Calculated properties

crystal, case, method, remark, result
mono-I-terminated Si(100)-(2×1) (one I bonded to each dimer atom), "etch step (*Si)2(*SiI)SiI + I(g) → (*Si)2SiI2 + *SiI• (I• breaking the Si-Si dimer bond), surface area of 1.18 nm² per cell", rev-vdW-DF2//r²SCAN+rVV10, "r2SCAN+rVV10 missed its lab check on barriers; a higher saddle may lie on the way; a ligand bridges two atoms, which the equation doesn't show; includes the strain of a crowded layer; its electronic state is in doubt; semilocal DFT tends to lower or remove radicals' barriers; the saddle may be that of another motion", reverse barrier 0.13 eV
theta-Al₂O₃, "fluorine interstitial migration, path: the lowest for long-range travel along one line, charge -1", r2SCAN meta-GGA, not checked against measurements, lowest principal value of the saddle's elastic dipole less the ground state's orientation average (positive if it expands the crystal) -12.2 eV; middle principal value of the saddle's elastic dipole less the ground state's orientation average (positive if it expands the crystal) 0.0 eV; highest principal value of the saddle's elastic dipole less the ground state's orientation average (positive if it expands the crystal) 5.1 eV
"ZrO₂:N in the monoclinic P21/c phase, N on 3.12% of the anion sublattice, compensating V_O on 1.56% of sites", "clamping: polar-phase (111) plane at +2% biaxial strain, orientation: lowest in energy for this phase, cell: Zr₃₂O₆₁N₂", r2SCAN meta-GGA, not checked against measurements, calculated band gap (counting any defect levels) 3.73 eV
pair of neutral Si and Ge atoms in vacuum, "lowest-energy state found, zero impact parameter, as a function of c.m. collision energy", scalar-relativistic ωB97M-V, not checked against measurements, distance of closest approach (at 1 eV) 1.689 Å; distance of closest approach (at 3 eV) 1.599 Å; distance of closest approach (at 10 eV) 1.421 Å; distance of closest approach (at 30 eV) 1.190 Å; distance of closest approach (at 100 eV) 0.911 Å; distance of closest approach (at 300 eV) 0.694 Å
gaseous HfMeCl3, name: trichloro(methyl)hafnium, ωB97M-V//ωB97X-D3(BJ), -, change in the cation's energy on relaxing from the neutral's geometry -0.92 eV; change in the anion's energy on relaxing from the neutral's geometry -0.63 eV
"Cu(100), with half a layer of Cl in fourfold hollows (c(2×2))", "reaction Cl* + BuSH → SBu* + HCl (BuSH = butanethiol), surface cell area 1.01 nm², p = 10 Pa", transition-state theory on optB88-vdW//r²SCAN+rVV10, r2SCAN+rVV10 missed its lab check on sticking probabilities, Arrhenius activation energy of the reaction from the adsorbed state (250 °C) 1.13 eV; log10 of the rate constant of the reaction from the adsorbed state in s⁻¹ (250 °C) 0.1; log10 of the reverse rate constant in s⁻¹ (250 °C) 2.6; log10 of the reaction probability per collision (250 °C) -12.2
"Hf₀.₅Zr₀.₅O₂ (T phase, P42/nmc symmetry)", "in-plane lattice fixed to the polar phase's (111) plane at 0% biaxial strain, most stable orientation of this phase, one Hf₁₆Zr₁₆O₆₄ special quasirandom structure", r²SCAN+rVV10, this method missed its lab check; functionals disagree widely, "mean static permittivity (at fixed strain) 61.1; static permittivity normal to the film (at fixed strain, with its fourfold axis at about 55° to the film's normal) 66.4; lowest principal static permittivity (at fixed strain) 17.5; middle principal static permittivity (at fixed strain) 73.4; highest principal static permittivity (at fixed strain) 92.5"
amorphous SiO₂ with a surface OH concentration of 4.1 × 10¹⁴ cm⁻², "etch step (*O)2SiF2 + NH3(g) → (*O)SiF2(NH2) + *OH (NH3 breaking the Si-O back bond; once the site has reacted with 1 HF), Si site with initial bond lengths Si-F 1.57, 1.58 Å and Si-O 1.59, 1.61 Å, breaking the 1.59 Å bond, 1.45 nm² cell", rev-vdW-DF2//r²SCAN+rVV10, "not checked against measurements; one patch of a glass that a learned potential made; one site of one small amorphous model; the surface is metastable, as it has a lower form", adsorption energy before reaction (negative if bound) -0.79 eV